First-principles data

Calculations on the As knock-on in InGaAs2 (zinc blende with CuAu ordering, recoil atom bonded to 2 Ga and 2 In, 144-atom cell, T = 0 K, recoil about 3° off [-1-1-1], 2° away from the closest nearest-neighbour bond direction, passing 0.1 Å from the In atom 2.6 Å ahead, one MD trajectory, recoil energy 11.9 eV) with r2SCAN molecular dynamics yield a distance of the primary knock-on atom (PKA) from its initial position at 7.11 fs of 0.39 Å, a distance of the primary knock-on atom (PKA) from its initial position at 9.25 fs of 0.50 Å, a distance of the primary knock-on atom (PKA) from its initial position at 13.91 fs of 0.71 Å, a distance of the primary knock-on atom (PKA) from its initial position at 20.15 fs of 0.91 Å, a distance of the primary knock-on atom (PKA) from its initial position at 27.17 fs of 0.95 Å and a distance of the primary knock-on atom (PKA) from its initial position at 39.95 fs of 0.76 Å.

Calculations on a recoiling P atom in GaP (F-43m) (bonded to 4 Ga, 144-atom cell at 0 K, kicked along [-0.08 -1 -0.75], 33° from pointing at a bonded neighbour, on a line that passes 0.6 Å from the P atom 3.8 Å ahead, one trajectory after a recoil of 20.6 eV) with r2SCAN molecular dynamics yield a distance of the primary knock-on atom (PKA) from its initial position at 4 fs of 0.45 Å, a distance of the primary knock-on atom (PKA) from its initial position at 5.03 fs of 0.56 Å, a distance of the primary knock-on atom (PKA) from its initial position at 8.32 fs of 0.89 Å, a distance of the primary knock-on atom (PKA) from its initial position at 12.14 fs of 1.21 Å, a distance of the primary knock-on atom (PKA) from its initial position at 17.69 fs of 1.60 Å and a distance of the primary knock-on atom (PKA) from its initial position at 26.01 fs of 2.17 Å.

With r2SCAN molecular dynamics, we obtain for the S knock-on in WS2 (2H, 3-fold W-coordinated PKA, 150 atoms, T = 0 K, r2SCAN+rVV10 lattice constants, PKA direction [0.8 -1 0.2 -0.14] at 60° to a bond, impact parameter 1.4 Å on the S atom 2.8 Å ahead, one run, E_PKA = 14.3 eV) a distance of the primary knock-on atom (PKA) from its initial position at 3.65 fs of 0.34 Å, a distance of the primary knock-on atom (PKA) from its initial position at 6.16 fs of 0.56 Å, a distance of the primary knock-on atom (PKA) from its initial position at 8.78 fs of 0.78 Å, a distance of the primary knock-on atom (PKA) from its initial position at 11.56 fs of 1.00 Å, a distance of the primary knock-on atom (PKA) from its initial position at 17.73 fs of 1.44 Å and a distance of the primary knock-on atom (PKA) from its initial position at 26.43 fs of 1.99 Å.

Calculations on the Si knock-on in Si2N2O (sinoite structure, axes c < b < a, bonded to 3 N and 1 O, 200-atom cell at 0 K, recoil about 3° off [010] and 31° from pointing at a bonded neighbour, passing 0.9 Å from the N atom 1.5 Å ahead, single trajectory at 51.4 eV) with r2SCAN molecular dynamics yield a distance of the primary knock-on atom (PKA) from its initial position at 415.72 fs of 5.51 Å and a distance of the primary knock-on atom (PKA) from its initial position at 622.09 fs of 5.38 Å.